## hafnium oxide [Pca2$_1$], Si–vacancy defect pair (Si$_\text{Hf}$–v$_\text{O}$), charge +1, spin 1/2, on the O site with 4 Hf at a mean 2.18 Å, about C1 symmetry, nucleus: Hf with 6 O at 2.05 to 2.24 Å, 3.37 Å from the atom with the most spin
r²SCAN on HSE06 geometries results
remark: the electron may be partly the host's own
spin-up minus spin-down electron count in the atom's Voronoi cell: 0.148 electrons

## Mo(C$_6$H$_6$)$_2$* → Mo(C$_6$H$_6$)* + C$_6$H$_6$* on Mo(321) precovered with 10.8 O atoms/nm², supercell area of 1.67 nm²
harmonic transition-state theory on RPBE//rev-vdW-DF2 results
remark: the barrier may be far too high, as the top wasn't joined to the reactant; no saddle, as the path falls straight to the products; may be too fast, as any rise to the separated fragments isn't counted
log10 of the probability of reaction per impinging gas molecule at 300 °C, provided the layer does not block it: -30.8

## amorphous Al2O3 with 7.2 OH per nm², etch step *Al + *OH + HI(g) → *Al-I + H2O(g) (HI turning OH into H2O), 1.11 nm² cell
r²SCAN+rVV10 results
remark: one patch of a glass that a learned potential made; other bonds change too; the surface is metastable, as it has a lower form
zero-point correction to ΔE$_r$, non-interacting reactants to non-interacting products: 0.08 eV

## short-circuited Ru(0001)/Pca2_1-Hf$_{0.5}$Zr$_{0.5}$O$_2$(111)/Ru(0001) heterostructure, 6 cation planes thick, ordered alloy, hcp Ru strained to fit the film, abrupt single-domain model, polarization counted from cubic fluorite, with Hf in place of all the outermost cations at its top interface, at the top electrode
TASK on r²SCAN+rVV10 geometries results
remark: the same calculation in r2SCAN+rVV10 missed its lab check; includes any change in the interface's bonding
switching-induced shift of the electron injection barrier (P away from minus toward the electrode): -0.19 eV

## baddeleyite (zirconia), Nb–Sr defect pair (Nb$_\text{Zr}$–Sr$_\text{Zr}$), global-minimum configuration found for each charge state
hybrid DFT (HSE06) results
remark: not checked against measurements
formation enthalpy change ΔH$_f$ of the defect (q = -1, E$_F$ = E$_{VBM}$) at -1.5% hydrostatic volumetric strain: 168 meV
formation enthalpy change ΔH$_f$ of the defect (q = -1, E$_F$ = E$_{VBM}$) at +1.5% hydrostatic volumetric strain: -176 meV
change in defect formation energy at +2% biaxial strain in the (001) plane for charge state -1, with the Fermi level at the VBM: -356 meV
strain-induced shift in formation energy for charge state q = -1 with E$_F$ at the valence band maximum, uniaxial stress along [100], ε = -1%: 81 meV
strain-induced shift in formation energy for charge state q = -1 with E$_F$ at the valence band maximum, uniaxial stress along [100], ε = +1%: -88 meV

## h-boron nitride, Si–H defect pair (Si$_\text{B}$–H$_\text{i}$), at the measured lattice, charge +1, spin 1/2, about Cs symmetry, nucleus: B with 3 N at 1.44 to 1.45 Å, 3.19 Å from the atom with the most spin, mean of 2 alike
r²SCAN on HSE06 geometries results
remark: this charge is never the stable one; in a test radical the isotropic part was over 25% off the all-electron value
isotropic hyperfine parameter a for ¹¹B: -1.91 MHz
dipolar hyperfine coupling T of ¹¹B (A∥ = a$_{iso}$ + 2T): 1.04 MHz

## initially bare hexagonal La2O3(0001), after replacing 0.8 O per nm² by 2 F each, 1.20 nm² cell
HSE06//r²SCAN+rVV10 results
energy of the highest occupied electronic state in the slab's upper half, with the vacuum level at zero: -6.33 eV
conduction band minimum of the slab's upper half relative to vacuum: -1.17 eV

## cubic BN (F-43m) with Ge at 6.25% of the N positions and a dopant density of 5.3 × 10²¹ /cm³, neutral dopants in a periodic supercell, lattice constants fixed at the undoped r2SCAN values, -43m site symmetry, without SOC
HSE06 on r²SCAN geometries results
remark: not checked against measurements; another form is close in energy, and other methods may prefer it; its carriers are neither clearly free nor bound; the valence band edge is ill-defined
calculated center energy of the second-lowest majority-spin in-gap band relative to E$_v$: 1.75 eV
calculated E$_{min}$ − E$_{VBM}$ of the second-lowest majority-spin impurity band in the gap: 1.42 eV
calculated E$_{max}$ of the second-lowest majority-spin gap-state band above the VB edge: 2.11 eV
occupation of the second majority-spin in-gap impurity band counted up from the lowest: 100 %
percentage of the second-lowest majority-spin gap impurity band residing on the Ge atom: 32 %
proportion of the second-lowest in-gap impurity band localised on the neighbours of Ge (majority spin): 26 %

## a-Ga$_2$O$_3$, reaction Ga-O + NH3 → Ga-NH2 + H-O of one molecule with one Ga-O bond, breaking one 1.78 Å bond, chosen for its low saddle-point energy, between an attacked Ga with 4 O ligands and a leaving O linking 2 Ga at an angle of 140°
r²SCAN+rVV10 results
remark: this method missed its lab check on reaction energies; a learned potential made the glass; other bonds change too; the search is unsure in glasses with a metal; the attacked bond doesn't fully break
energy change on reaction, starting from the free gas and the gas-free glass (negative when favoured): -0.63 eV

## amorphous InZnO_x (In/Zn = 1/5), Zn atom (bonded to 4 O; 3.85 Å from the defect) at an O vacancy with one H 2.2 Å away (charge -1; as H on metal; the missing O was bonded to 4 Zn; the metals nearest to the vacant site are Zn at 1.6 Å, Zn at 1.6 Å, Zn at 1.9 Å, Zn at 2.3 Å and Zn at 3.4 Å)
HSE06 on r²SCAN geometries results
remark: such values missed their lab check; a learned potential made the glass; it may ionize in a larger cell; metals trap two of the electrons, and in HSE06 such forms are almost never as stable as charge +1
⁶⁷Zn C_Q: 26.0 MHz

## 2H-tungsten disulfide, N–Nb defect pair (N$_\text{S}$–Nb$_\text{W}$), 2H polytype, at the measured lattice, charge 0, atom: W with 1 N at 2.00 Å and 5 S at 2.40 to 2.43 Å, 2.0 Å from the defect
DFT (r2SCAN) results
net Bader charge on W in the ground state: 1.53 e
shift in the QTAIM atomic charge of W from its value in the defect-free crystal: 0.15 e

## bare Ag(111), ordered monolayer of the alkyne C20H38 (R-C≡CH → RCC* + ½ H2, R = octadecyl), 4.63 molecules per nm², 1 per cell
rev-vdW-DF2 results
remark: this kind of calculation missed its lab check
height of the monolayer's topmost atom above that of the uncoated surface, excluding hydrogen atoms: 20.4 Å

## O vacancy plus N close to the interface between amorphous HfO$_2$ and a MoS$_2$ monolayer, 1.1 Å from interface 1 on the amorphous HfO$_2$ side
HSE06+D3(BJ) results
remark: one site in one model
total spin magnetization in charge state +2: 1 Bohr magnetons
shortest bond length of the N atom, to S, charge state +2: 1.552 Å
intrinsic atomic orbital (IAO) partial charge of N in charge state +2: -0.73 e
highest Hirshfeld atomic spin density, on N, q = +2: 0.57 Bohr magnetons

## amorphous In-Zn oxide (In:Zn = 1:3), O atom (bonded to 2 In and 1 Zn; to 2 In and 2 Zn without the defect; 3.33 Å from the defect) at interstitial H (charge +1; as a hydroxyl; nearest metals Zn at 2.4 Å, In at 2.5 Å, Zn at 2.5 Å, In at 2.6 Å and Zn at 3.0 Å)
DFT (r2SCAN) results
remark: not checked against measurements; a learned potential made the glass; without the cell's charged background, about 0.2 eV higher per unit of positive charge; with the core hole its sign may differ
O 1s XPS binding energy shift (initial-state approximation) referenced to the mean of all O sites in the defect-free film: -0.07 eV
O 1s BE shift (initial state only, same atom, defective minus pristine): -0.37 eV

## clean wz-ZnO(10$\bar{1}$0) surface, ordered monolayer of the sulfonic acid C18H38O3S (R-SO3H → RSO3* + H*, R = octadecyl, H* on a surface anion)
rev-vdW-DF2 results
remark: this kind of calculation missed its lab check
most favourable monolayer density in terms of energy per molecule (of 2.39, 2.98 and 3.98): 2.98 molecules/nm²

## Ti(CH$_3$)Cl$_3$ adsorbed on the Al-terminated Al$_3$Ti(110) surface
rev-vdW-DF2 results
ZPE change on adsorption: 0.05 eV
q$_{Bader}$(ads): -1.74 e
ΔΦ upon adsorption (1 adsorbate per 1.4 nm²): 0.13 eV
highest adsorbate normal-mode frequency (harmonic approximation): 2998 cm-1